We ran DFT (r2SCAN) on TcGe [P2₁3, #198] and found that its calculated band gap is 0.0 eV. When NaAu₄Zn₂ [I4/mmm, #139] is calculated with DFT (r2SCAN), the calculated band gap is 0.0 eV.